Calculated properties

Formula	Case	Method	Remark	γ_surf (mean of both faces, relative to the crystal and free NH3 and H2O at 0 K) [J m⁻²]	Energy with respect to the bulk monoclinic (P21/c) phase and isolated NH3 and H2O molecules at 0 K [meV per cation]	Oxygen-to-nitrogen exchange reaction energy of the bare film with NH3, evolving H2O, per 3 O replaced by 2 N (negative when favoured) [eV]	Vacuum-level difference ΔE_vac between the two sides (absolute value) [eV]
unsupported (111) nanosheet comprising 5 cationic layers of m-HfO2 (P21/c)	with 1 × (3 O replaced by 2 N) on each face per 49 Å² cell	PBEsol on r2SCAN+rVV10 geometries	not checked against measurements	3.02	915.1	4.901	0.00